Computed values

Q: What does SevenNet-l3i5+D3(BJ) (machine-learned potential) give for Kr [R-3m] (8 GPa)?
A: The H − H_fcc is -1.620 meV per atom.